Computed values

Task: estimate the B3LYP-D4/C-PCM with 12 explicit outer waters result for [MoO2(C2O4)(H2O)2] dissolved in water (octahedral, singlet, ligand bound by 2 carboxyl O; ligand, in any protonation state: oxalate).
Answer: average Mo–O bond distance for coordinated carboxy groups 2.090 Å, ⟨r(Mo–O_oxo)⟩ 1.703 Å, mean Mo–O(aqua) distance 2.122 Å, number of hydrogen bonds donated to outer-sphere water molecules 4 and total number of HBs accepted from the outer solvating waters 5